Calculated properties

Formula & Space group & Method & Formation energy [eV/atom] \\
\hline
TaMnGe4 & C2/m & PET-OMat-S (machine-learned potential) & -0.05 \\